A surface Ru atom (bonded to H and 9 Ru, and to Si of the adsorbate; 1.2 Å below the adsorbate-free surface's top heavy atom) beside reacted SiH2Cl2 (split into ClHSi (on O and Ru), H (on Ru) and Cl (on Ru)) on Ru(0001)-p(2×2)-O (θ = 1/4, hcp sites) (areal coverage of 0.99 per square nanometer) was studied in r2SCAN ΔSCF on r2SCAN+rVV10 geometries (remark: its lab check passed, but had no case like this; other products may be lower), where its Ru 3d5/2 core-electron binding energy (CEBE) from E_F on a scale anchored to one measured line equals 279.75 eV, its Ru 3d5/2 binding energy shift relative to the substrate peak equals -0.24 eV, its Ru 3d5/2 initial-state shift vs. the substrate line equals -0.34 eV and its final-state (screening) contribution to the Ru 3d5/2 binding energy shift from the substrate line equals 0.10 eV.
A surface Ru atom (bonded to 6 Al and 4 Ru, and to Ti and I of the adsorbate; 0.2 Å above the adsorbate-free surface's top heavy atom) beside intact adsorbed TiI4 on bare RuAl(110) (coverage 1.00 per nm²) was studied in PBEsol ΔSCF on r2SCAN+rVV10 geometries (remark: its lab check passed, but had no case like this; partly dissociated, with a bond stretched by over 18%; its calibration, in a metal, may not carry over; at best metastable, as a reacted form is lower), where its Ru 3d5/2 core-electron binding energy (CEBE) from E_F on a scale anchored to one measured line equals 279.02 eV.